DFT results

## La4 O12 Ti3 [R$\bar{3}$, no. 148], shear strain of +3.6% between the [11$\bar{2}$0] and [1$\bar{1}$00] directions
r2SCAN results
energy relative to the unstrained cell: 4.706 meV/atom
shear stress: 3.399 GPa

## C1 O1 Te1 [R3m, no. 160], pressure: 1 GPa
optB88-vdW results
remark: without LO-TO splitting
highest zone-center phonon: 1864 cm⁻¹